r²SCAN with half a core hole run on amorphous oxide with a metal composition of In:Ga:Zn = 1:3:6, O atom (of a hydroxyl; neighbours Zn at 1.97 Å (which has 4 O), In at 2.14 Å (5 O); H at 0.970 Å; 0.97 Å from the defect) at interstitial H (charge +1; as a hydroxyl; nearest metals Zn at 2.5 Å, Zn at 2.5 Å, In at 2.7 Å, Ga at 2.9 Å and Zn at 3.0 Å) (remark: such values missed their lab check; a learned potential made the glass; the structure isn't a minimum in HSE06) finished: ΔE_onset (O K-edge XAS, relative to the same atom without the defect) = 2.48 eV, O K-edge XAS centroid shift vs. the same atom in the defect-free structure = 1.44 eV
r²SCAN with a full core hole run on InGaZnO₄ (amorphous), O atom (of a hydroxyl; neighbours Zn at 2.00 Å (which has 4 O), In at 2.17 Å (5 O); H at 0.970 Å; 0.97 Å from the defect) at interstitial H (charge +1; as a hydroxyl; nearest metals Zn at 2.4 Å, Ga at 2.5 Å, In at 2.8 Å, In at 2.9 Å and Zn at 2.9 Å) (remark: such values missed their lab check; a learned potential made the glass; includes a lasting rearrangement of the glass) finished: ΔE_onset (O K-edge XAS, relative to the same atom without the defect) = 1.16 eV, O K-edge XAS centroid shift vs. the same atom in the defect-free structure = 0.45 eV